DFT results

Within HSE06 hybrid DFT, BeAu2O3(OH)F (P21/m) is found to have a calculated smallest direct band-gap energy Eg,dir of 3.05 eV and a calculated band gap with SOC of 3.12 eV. Fe5Al4O2N3 (P-4m2, tetragonal) was studied in r2SCAN meta-GGA, where its incompressibility equals 172 GPa. Within HSE06 hybrid DFT, Ba2CuInS4 (I-4, tetragonal) is found to have a calculated bandgap of 2.1 eV. Within PBE0, Y7AlSi8O28 (P2, monoclinic) is found to have a magnetization M of 0.0 μ_B/atom. Within r2SCAN meta-GGA, Hf2TaW3 (P-3m1) is found to have a formation energy per atom of 0.1 eV atom⁻¹. Ca3CdZnAs2Se2 (R3m, rhombohedral) was studied in r2SCAN meta-GGA, where its shear modulus equals 34 GPa and its Young's modulus equals 85 GPa. MoSi63 (P-43m, cubic) was studied in r2SCAN meta-GGA, where its maximum local moment m_max equals 1.23 Bohr magnetons, its spontaneous magnetization equals 0.00 T and its energy advantage of parallel spin alignment over the best alternative arrangement equals -1 meV per magnetic atom. CaGd2BeAl2Si2O12 (I41/acd, tetragonal) was studied in HSE06 hybrid DFT (remark: the magnetic order is undecided), where its maximum local moment m_max equals 6.87 Bohr magnetons, its spontaneous magnetization equals 0.00 T and its energy advantage of parallel spin alignment over the best alternative arrangement equals 0.0 meV per magnetic atom.